Within mTASK, tetragonal Al₄BSb₅ (No. 119) is found to have a computed bandgap energy of 0.81 eV. In experiments on unstrained Cu2HgSe4Sn (stannite, I-42m), the band gap is 0.17 eV (300 K, direct). stannite Cu₂HgSe₄Sn ((001)-plane biaxial strain: +2%) was studied in r2SCAN+D3(BJ), where its computed bandgap energy equals 0.00 eV. orthorhombic BaGe₂PdRh (No. 22) (at 0.5 GPa) was studied in optPBE-vdW, where its computed bandgap energy equals 0.00 eV. Within revTPSS, tetragonal MoNb₃Ru₂ (No. 123) is found to have a computed bandgap energy of 0.00 eV. monoclinic CdMg₄Se₈Zn₃ (No. 5) was studied in HSEsol, where its computed bandgap energy equals 2.70 eV. Within PBEsol+D3(BJ), tetragonal AgAsO₄Zn (No. 82) is found to have a computed bandgap energy of 1.00 eV. Within HSE, BaEuCu2Se2F2 (P4mm) (-1% biaxial strain in the (001) plane) is found to have a computed bandgap energy of 2.01 eV. Within GGA-PBEsol, hexagonal RbSe₄TlY₂ (No. 187) ((112̄0)-plane biaxial strain: +2%) is found to have a computed bandgap energy of 1.57 eV. trigonal HfSe₁₀Sn₄ (No. 164) was studied in HSE, where its computed bandgap energy equals 1.19 eV. Within HSE12, rhombohedral Ba₂Ge₃H₃In₃Sr (No. 146) (in the unit cell of Ba₂SrIn₃Sn₃H₃) is found to have a computed bandgap energy of 0.52 eV. Ag4TeSeS6 (P1) was studied in GAM, where its computed bandgap energy equals 1.91 eV. Experiment gives unstrained SnO (P4/nmm) a band gap of 0.7 eV (indirect, approximate). orthorhombic tin monoxide (No. 31) (sheared by +2.25% between the [100] and [001] axes) was studied in rev-vdW-DF2, where its computed bandgap energy equals 1.43 eV. Within DD-r2SCANH, orthorhombic C₁₂H₄N₄S₃ (No. 33) (at 1.5 GPa) is found to have a computed bandgap energy of 2.32 eV. hexagonal iron(II) oxide (No. 194) (↑↑ spin arrangement) was studied in r²SCAN, where its computed bandgap energy equals 0.00 eV. tetragonal Hf₂MgNi₉ (No. 123) was studied in r²SCAN, where its computed bandgap energy equals 0.00 eV. Within GGA-PBEsol, rhombohedral As₂Ga₂In₃Sb₃ (No. 160) is found to have a computed bandgap energy of 0.00 eV. monoclinic Al₃As₂InN₂ (No. 8) (at 1.5 GPa) was studied in GGA-PBEsol, where its computed bandgap energy equals 0.00 eV. monoclinic GeHfN₂O (No. 9) ((001)-plane biaxial strain: -0.5%) was studied in ωB97X, where its computed bandgap energy equals 9.26 eV. monoclinic AgCdInMgS₄ (No. 8) was studied in HSEsol, where its computed bandgap energy equals 1.43 eV. Within HSE, trigonal C₂Ge₃Pb (No. 156) (in the unit cell of SnGe₃C₂) is found to have a computed bandgap energy of 0.00 eV. Within r²SCAN, monoclinic C₁₀H₈I₂N₂Pt (No. 15) is found to have a computed bandgap energy of 1.78 eV. trigonal CdO₆SeTi (No. 163) was studied in DD-RSH-CAM, where its computed bandgap energy equals 4.58 eV. Within HSE, MgCd3Ga5 (Fmm2) (+3.6% shear strain between [100] and [001]) is found to have a computed bandgap energy of 0.00 eV. tetragonal Ga₂In (No. 139) ((001)-plane biaxial strain: +3%) was studied in HSE, where its computed bandgap energy equals 0.00 eV. AgLi2IrH6 (P-3m1) was studied in r²SCAN, where its computed bandgap energy equals 2.25 eV. Within GW (G0W0 from HSE06), tetragonal AgAuS₄SiZn (No. 82) is found to have a computed bandgap energy of 2.17 eV. Within HSE, monoclinic Al₄CuSb₄Te (No. 8) is found to have a computed bandgap energy of 0.00 eV. monoclinic Co₂Mg₃Y₄ (No. 10) was studied in HSE, where its computed bandgap energy equals 0.00 eV. Within HSE, trigonal Co₄Fe₂MnPt₂ (No. 156) ((0001)-plane biaxial strain: +2%) is found to have a computed bandgap energy of 0.00 eV. tetragonal CoIr₉Ru₂ (No. 123) (at 1.5 GPa) was studied in GGA-PBEsol, where its computed bandgap energy equals 0.00 eV. triclinic C₄H₅N₃O₂ (No. 1) (at 8 GPa) was studied in HSE06+D3, where its computed bandgap energy equals 2.76 eV. tetragonal Mo₁₃TaTi₂ (No. 123) was studied in OFR2, where its computed bandgap energy equals 0.00 eV.